Computed values

We ran a mean-field microkinetic model on optB88-vdW//rev-vdW-DF2 (worse than guessing on published processes) on thermal ALD of NiSi on Ni/Si-terminated NiSi(010) (axes b < a < c) from NiCp(NO), then Si2Cl6, then H2 (doses: 10 Pa for 2 s then 100 Pa for 10 s then 100 Pa for 10 s, with 5 s purges) (remark: this model missed its lab check; growth from the precursor alone may be false; the model has no sink for the precursor's carbon, so any that stays limits growth; saturation is unsure, as dense layers rebuild the surface; no growth of NiSi, with solid Si3N4 favoured; that may be false, as this functional puts deposition too far uphill) and found that its net Ni deposition per ALD cycle at 100 °C is 0.00 atoms/nm², its net Si deposition per ALD cycle at 100 °C is 0.00 atoms/nm², its net Ni deposition per ALD cycle at 200 °C is 0.022 atoms/nm² and its net Si deposition per ALD cycle at 200 °C is 0.011 atoms/nm². We ran a mean-field microkinetic model on optB88-vdW//rev-vdW-DF2 (worse than guessing on published processes) on Ni thermal ALD on Ni(111) with Ni(CH2CHCH2)2 as the precursor and CH3CH(CH3)OH as the co-reactant (doses: 10 Pa for 2 s then 100 Pa for 10 s, with 5 s purges) (remark: this model missed its lab check; the model has no sink for the precursor's carbon, so any that stays limits growth; unlimited, CVD-like growth from an endless supply of gas, with solid C favoured) and found that its net Ni deposition per ALD cycle at 200 °C is 0.17 atoms/nm², its net Ni deposition per ALD cycle at 300 °C is 12 atoms/nm² and its net Ni deposition per ALD cycle at 400 °C is 75 atoms/nm².